r2SCAN+rVV10 gives a single oxygen vacancy near the interface between (100)-oriented orthorhombic Hf$_{0.5}$Zr$_{0.5}$O$_2$ and the amorphous SiO$_2$ beneath it (0.6 Å into the amorphous SiO2 from interface 1, total charge 0, reaction: among the atoms of the O vacancy + H2, a step that breaks Zr-H, Hf-H and Si-H and forms Zr-H, Hf-H and Si-H) (remark: one path at one site in one model; a more direct path may be much lower; not checked against measurements) a forward barrier of 1.74 eV and a reverse barrier of 1.74 eV.
HISS predicts that a Si dangling bond back-bonded to three Si atoms near the Si$_2$N$_2$O/Si(001) interface (1.0 Å into the Si from interface 2, total charge 0, reaction: Si-H → bare Si + H on a nearby anion) (remark: one path at one site in one model; the same calculation in HSE06 missed its lab check) has a forward barrier of 2.83 eV, a reverse barrier of 1.34 eV and a reaction energy (final less initial state) of 1.49 eV.
RPBE predicts that a near-interface C dangling bond with three Si neighbours in SiO$_2$ on the polar 4H-SiC surfaces (0.8 Å into the 4H-SiC from interface 2, the C face, (000-1), of 4H-SiC against SiO2, total charge 0, reaction: C• + H2 → C-H + H) (remark: one path at one site in one model; the same calculation in HSE06 missed its lab check) has a forward barrier of 0.79 eV, a reverse barrier of 0.46 eV and a reaction energy (final less initial state) of 0.33 eV.
HISS predicts that V_O near the a-HfO$_2$/a-In$_3$GaZn$_2$O$_8$ interface (0.0 Å into the amorphous HfO2 from interface 2, total charge +2, reaction: H in the O vacancy + H on a nearby anion → the vacancy + H2) (remark: one path at one site in one model; the reactants have a lower arrangement; not checked against measurements) has a forward barrier of 0.40 eV and a reaction energy (final less initial state) of 0.24 eV.